We ran r²SCAN + SOC on Cu2O (copper oxide) in Fd-3m, no. 227 and found that its energy separation between the VBM and the split-off band is 0.12 eV, its valence-band spin splitting is 0.00 meV, its spin-splitting coefficient αVB is 0.00 eV Å, its CB spin splitting is 0.00 meV and its spin-splitting strength α in the conduction band is 0.00 eV Å.
We ran r²SCAN on Ti3Fe4Ga intermetallic in P4/mmm, no. 123 and found that its NN Fe–Ga separation is 2.53 angstrom and its NN Ti–Fe separation is 2.62 angstrom.
We ran r²SCAN+rVV10 on SrYAgTe3 (strontium yttrium silver telluride) in P2_1/m, no. 11 and found that its mean atomic volume is 31.4 Å^3/atom.
We ran r²SCAN + SOC on Zr3Co2Zn3 in P-62m and found that its orbital moment of Co for c-axis magnetisation is 0.030 μ_B and its orbital moment μL of Co for spins parallel to the a axis is 0.040 μ_B.
We ran r²SCAN+U+rVV10 on C4H8K2N4NiO10 in P2_1/c, no. 14 and found that its distance to the convex hull is 329 meV per atom and its mass per unit volume is 2.42 g/cm³.
We ran r²SCAN on Ti2NiPtGa2 in P-6m2 and found that its magnitude of the Ti spin magnetic moment with spin-orbit coupling is 0.43 μ_B.
When IrNb3S6 (iridium niobium sulfide) in P6_322, no. 182 is calculated with r²SCAN, the abs. cross section per particle volume (small sphere in water, 400–700 nm) is 11 μm²/μm³ and the abs. cross section per particle volume (small sphere in water, 700–1350 nm) is 4.8 μm²/μm³.
We ran HSE on CoRhGe (cobalt rhodium germanide) in P4/nmm, no. 129 and found that its computed bandgap is 0.00 eV.